Simulation summary

1. ZrHfO$_4$ (No. 88), neutral V$_\text{Hf}$, 24-atom cell: vdW-DF-cx net spin moment of the cell 0.065 μB, largest spin moment on one atom 0.026 μB